| Compound | Space group | Functional | Computed band gap [eV] |
|---|---|---|---|
| HgZn2Al2 | Immm, no. 71 | optB86b-vdW | 0.00 |
| Ge4Te3S | R-3m | hybrid DFT (HSE06) | 0.42 |
| CdGa2SiP4 | I-42m | DD-r2SCANH with spin-orbit coupling | 2.21 |
| GdTaRu2 | Fm-3m, no. 225 | hybrid DFT (HSE06) | 0.00 |